Computed values

We ran r2SCAN on NbSe₅Ta (Cmcm, orthorhombic) and found that its lattice constant a is 9.629 Å, its lattice constant b is 11.89 Å, its lattice constant c is 9.646 Å, its density is 4.023 g/cm³, its mean distance to the nearest neighbour is 2.437 Å and its shortest distance from Nb to its first shell of neighbours is 2.404 Å.